DFT results

Li3Sr3La5O12 [Pm, monoclinic] by r2SCAN meta-GGA -> energy separation between the two highest valence bands 0.04 eV
BaNdSn2S6 [Pmc21] by r2SCAN meta-GGA -> energy separation between the two highest valence bands 0.00 eV
SrPbBr2F2 [P4mm, tetragonal] by r2SCAN meta-GGA -> energy separation between the two highest valence bands 0.24 eV
Ca2ZrO4 [Pbam, orthorhombic] by r2SCAN meta-GGA -> energy separation between the two highest valence bands 0.00 eV
TlBF4 [Pnma] by r2SCAN meta-GGA -> energy separation between the two highest valence bands 0.00 eV
AgGaP2O7 [P21/c, monoclinic] by r2SCAN meta-GGA -> energy separation between the two highest valence bands 0.00 eV
Sr3PtGa10O20 [C2/m, monoclinic] by r2SCAN meta-GGA -> energy separation between the two highest valence bands 0.19 eV
CsCa2Br5 [Immm, orthorhombic] by r2SCAN+rVV10 -> energy separation between the two highest valence bands 0.08 eV